Simulation summary

Experiment gives unstrained ZnS (phase not stated) an electron mass of 0.28 m_e (300 K). At the DFT (LDA) level, 8H-ZnS (+2.4% (11-20) biaxial strain) shows a me* of 0.15 m₀.
At the PBEsol+D3 level, MgGeP2 in I-42d (+1% (001) biaxial strain) shows a harmonic average of the effective mass of holes over crystal directions of 0.271 m₀, an E_strained − E_unstrained of 0.839 meV per atom and a mean in-plane normal stress in the tension-positive convention of 0.637 GPa.
According to DFT-PBEsol, Pb2Fe2Ca2C in C2/m (-3% (001) biaxial strain) has a V/N of 19.2 A^3/atom.
At the hybrid DFT (HSE06) level, chalcopyrite MgSiAs2 in I-42d (-3% (100) biaxial strain) shows an absorption edge at α = 10 μm⁻¹ of 3.010 eV, a R(589 nm) of 26.97 %, a refractive index n (λ = 589 nm) of 3.161, an imaginary refractive index (589 nm) of 0.001, a refractive index n (λ = 193 nm) of 1.944 and an imaginary refractive index (193 nm) of 2.573.
At the DFT (r2SCAN) level, SnAl2GeP4 in Amm2 (Amm2 order with 0% unlike pairs) shows a heat of formation of -0.22 eV per atom.
At the DFT-PBEsol level, V2Mn2O7 in C2/c (remark: doubtful) shows a harmonic average of the effective mass of holes over crystal directions of 0.581 m₀.
According to SG4, TlY2CsS4 in P-6m2 has a lowest optical-branch frequency at the BZ center (negative for an imaginary mode) of 39.72 cm⁻¹, an average high-frequency dielectric constant of 6.267, an orientationally averaged refractive index in the long-wavelength limit of 2.503 and an optical anisotropy Δn (ne − no) of -0.057.
According to r2SCAN+D3(BJ), GeBr4 in I-42m (remark: doubtful) has a me* of 1.64 m₀.